DFT results

Crystal & Symmetry & Functional & Result \\
\hline
Tm$_{2}$Fe$_{2}$Si$_{2}$C & No. 12 & DFT (r2SCAN) & net non-4f magnetic moment 0.00 μB per formula unit \\
Sc$_{4}$MgIn$_{5}$ & No. 123 & DFT (r2SCAN) & bare conduction-electron plasma energy E$_{p}$ 4.03 eV; minimum principal-axis bare plasma energy ħω_p,min 3.47 eV; energy of the lowest plasmon mode 12.51 eV; total solar absorptance of an opaque surface 42 %; visible transmittance T$_{vis}$ at a film thickness of 10 nm 20 %; width of the hyperbolic frequency range 0.00 eV \\
SrNi$_{2}$(PO$_{4}$)$_{2}$·2H$_{2}$O & No. 12 & r2SCAN+U & Neel temperature 9.5 K; magnetic ordering temperature in the mean-field approximation 19 K; paramagnetic Curie temperature θ$_{p}$ 8.9 K; total magnon bandwidth W$_{mag}$ 8.6 meV; maximum magnon velocity 1.1 km s⁻¹; minimum spin-wave velocity 0.34 km s⁻¹ \\
C$_{12}$H$_{8}$Cl$_{2}$N$_{2}$O$_{4}$S & No. 2 & r2SCAN+rVV10 & effective mass of holes in the b direction 7.3 m0 \\
C$_{15}$H$_{17}$NO$_{2}$S & No. 4 & r2SCAN+rVV10 & formation energy per atom -0.15 eV atom⁻¹ \\
RbLiReCl$_{6}$ & No. 163 & r2SCAN+rVV10 & largest on-site spin moment (sphere-integrated) 1.83 Bohr magnetons \\
Na$_{2}$Au$_{2}$ThTe$_{4}$ & No. 12 & r2SCAN+rVV10 & density of states effective mass for electrons 0.50 m0; conduction-band effective DOS at 300 K 8.7e+18 per cm³; energy separation between the two lowest conduction bands 0.47 eV; hole mass 0.33 m0; hole density-of-states effective mass 0.68 m0; effective valence band density of states (300 K) 1.4e+19 per cm³ \\
Tl$_{2}$PuSbSe$_{4}$ & No. 10 & r2SCAN+rVV10 & V$_{zz}$ at the Sb nucleus -3.53 ×10²¹ V/m²; asymmetry parameter of the electric field gradient at Sb 0.94; absolute value of the nuclear quadrupole coupling constant of antimony 46.3 MHz; max. NQR freq. (Sb) 12.4 MHz \\